Relaxed structures from a DFT study of a free-standing 0.75 nm diameter [10-10] nanowire of Pt2Al3 (P-3m1); 20 atoms per repeat

They can include metastable forms, forms that only their symmetry keeps from distorting, and reference structures, such as a clean host or a free molecule. Many lattices were held, and may come from another functional.

A wire (12 Al and 8 Pt atoms), relaxed in r2SCAN:
20
Lattice="7.2889 0 0 0 17.9 0 0 -8.95 15.5018" pbc="T F F"
Al 5.086 3.141 5.455
Al 1.409 5.638 5.648
Al 0.45 2.585 5.756
Pt 2.726 3.624 5.828
Pt 5.714 1.078 6.443
Al 4.233 5.561 6.436
Pt 6.659 4.733 6.704
Pt 2.568 7.434 6.76
Al 3.471 1.654 7.362
Pt 1.018 1.402 7.776
Al 0.37 7.094 7.795
Pt 5.197 7.366 7.788
Al 1.522 3.749 8.121
Al 6.133 2.52 8.281
Pt 4.129 3.934 8.521
Al 3.163 6.502 8.917
Al 5.919 5.471 9.155
Pt 0.993 5.591 9.774
Al 2.982 4.204 10.584
Al 1.806 6.22 11.914
